{"compound": "hydroxylated m-HfO₂(001) (7.6 bridging OH nm⁻²)", "system": "recoil ejection of O from the surface, O sitting 0.78 Å below the top atom, 2-fold coordinated to substrate Hf, kicked straight out along the normal, lateral cell area 1.06 nm², 0 K", "method": "HSE06 on r2SCAN geometries", "remark": "not checked against measurements", "neutral O removal energy at frozen geometry [eV]": 9.36}
{"compound": "initially bare cubic TaN(100), then modified (N replaced by O: 2.6 per nm²)", "system": "recoil ejection of O from the surface, 0.77 nm² slab at 0 K, outermost O launched along the outward normal, 1 bond to substrate Ta", "method": "RPBE on r2SCAN geometries", "remark": "not checked against measurements", "neutral O removal energy at frozen geometry [eV]": 8.45}
{"compound": "(110) surface of aluminum, initially bare, with 13.3 oxygen atoms added per square nanometer", "system": "recoil ejection of O from the surface, outermost O atom with 2 O-Al bonds to the surface, recoil along the outward surface normal, 0.90 nm² cell, 0 K", "method": "PBEsol on r2SCAN geometries", "remark": "the same calculation in r2SCAN missed its lab check on differences between elements' cohesive energies", "neutral O removal energy at frozen geometry [eV]": 9.17}
{"compound": "AlN(0001), with NH2 on three in four of the top Al atoms and NH3 on the rest, then modified (NH2 replaced by F: 1.0 per nm²)", "system": "recoil ejection of AlF from the surface, center-of-mass impulse on AlF along the outward normal, with its Al atom 2.52 Å below the highest atom and 3 Al-N bonds to the substrate, cell area 1.00 nm², T = 0 K", "method": "DFT-r2SCAN", "remark": "not checked against measurements", "frozen-geometry removal energy E_rem of neutral AlF [eV]": 9.94}
{"compound": "Ge(110) with one chemisorbed hydrogen atom on every atop site", "system": "recoil ejection of H from the surface, 1.36 nm² slab at 0 K, outermost H launched along the outward normal, 1 bond to substrate Ge", "method": "HSE06 on r2SCAN geometries", "remark": "the same calculation in r2SCAN missed its lab check on differences between elements' cohesive energies", "neutral H removal energy at frozen geometry [eV]": 3.14}
{"compound": "H-terminated Si(100)-(2×1) (one H per dimer atom) after addition of 3.4 HF per nm²", "system": "recoil ejection of F from the surface, 1.18 nm² slab at 0 K, outermost F launched along the outward normal, 1 bond to substrate Si", "method": "PBEsol on r2SCAN geometries", "remark": "the same calculation in r2SCAN missed its lab check on differences between elements' cohesive energies", "neutral F removal energy at frozen geometry [eV]": 7.03}
{"compound": "free monolayer of h-BN", "system": "recoil ejection of N from the surface, kick 25° from the outward normal at a random open azimuth to the N atom, which has 3 N-B bonds to the surface and is outermost, 4.06 nm² cell at 0 K", "method": "r2SCAN+rVV10 on r2SCAN geometries", "remark": "not checked against measurements", "neutral N removal energy at frozen geometry [eV]": 13.24}
{"compound": "2×1-reconstructed Si₀.₅Ge₀.₅(100) with one H on each dimer atom, modified by H-to-F replacement at 1.6 per nm²", "system": "recoil ejection of SiF from the surface, outward-normal kick to the whole SiF group, 1 Si-Si and 2 Si-Ge bonds to the surface, Si 1.55 Å below the highest atom, 1.22 nm² cell, 0 K", "method": "r2SCAN+rVV10 on r2SCAN geometries", "remark": "not checked against measurements", "frozen-geometry removal energy E_rem of neutral SiF [eV]": 6.22}
{"compound": "hydroxylated α-Al2O3(1-102), with 4.1 terminal OH and 4.1 bridging OH per nm²", "system": "recoil ejection of Al(OH) from the surface, center-of-mass impulse on Al(OH) along the outward normal, with its Al atom 2.26 Å below the highest atom and 5 Al-O bonds to the substrate, cell area 1.22 nm², T = 0 K", "method": "r2SCAN+rVV10 on r2SCAN geometries", "remark": "not checked against measurements", "frozen-geometry removal energy E_rem of neutral Al(OH) [eV]": 12.73}
{"compound": "initially bare TiN(100), then modified (N replaced by O: 11.2 per nm²)", "system": "recoil ejection of Ti from the surface, kick along the outward normal to the Ti atom, which has 5 Ti-O bonds to the surface and lies 0.88 Å below the highest atom, 0.71 nm² cell at 0 K", "method": "DFT-r2SCAN", "remark": "not checked against measurements; the free atom's calculated spin isn't the real one's", "neutral Ti removal energy at frozen geometry [eV]": 6.02}
{"compound": "(110) surface of tungsten, initially bare, with 3.5 hydrogen atoms added per square nanometer", "system": "recoil ejection of WH from the surface, kick along the outward normal to the group WH as a whole with ligands that it shared with its neighbours, which has 10 W-W and 2 H-W bonds to the surface and whose W lies 1.06 Å below the highest atom, 0.85 nm² cell at 0 K", "method": "RPBE on r2SCAN geometries", "remark": "the same calculation in r2SCAN missed its lab check on differences between elements' cohesive energies", "frozen-geometry removal energy E_rem of neutral WH [eV]": 10.13}
{"compound": "amorphous Si₂N₂O with 1.7 NH₂, 3.4 OH and 3.4 NH per nm²", "system": "recoil ejection of H from the surface, H atom 1.06 Å below the topmost atom, with 1 H-O bond to the surface, recoil along the outward surface normal, 1.18 nm² cell, 0 K", "method": "RPBE on r2SCAN geometries", "remark": "not checked against measurements; a learned potential made the glass", "neutral H removal energy at frozen geometry [eV]": 4.97}